Calculations on Cd2Si2As3Br3 in Cm with DFT (LDA) (remark: doubtful: it includes the strain energy of another functional's geometry) yield a formation energy of -0.33 eV/atom.

Calculations on Sr3P4 in Fdd2 with PBE+D3(BJ) (remark: doubtful: it includes the strain energy of another functional's geometry) yield a formation energy of -1.01 eV/atom.

With SevenNet-0 (machine-learned potential), we obtain for CuNi in Pm-3m a formation energy of 0.05 eV/atom.

Calculations on BiCuCa2O4 in P4/mmm with DFT-PBE yield a formation energy of -1.53 eV/atom.

Calculations on PtCoFe2 in Cmcm with DFT-PBEsol yield a formation energy of -0.04 eV/atom.

With PET-MAD-S 1.6 (machine-learned potential), we obtain for Ir2N in P6_3/mmc a formation energy of 1.01 eV/atom.

Calculations on TiSi3O8 in C2 with rSCAN (remark: doubtful: it includes the strain energy of another functional's geometry) yield a formation energy of -3.09 eV/atom.

Calculations on CoCdO2 in P4/mmm with SCAN (remark: not the ground state; doubtful: it includes the strain energy of another functional's geometry) yield a formation energy of -1.02 eV/atom.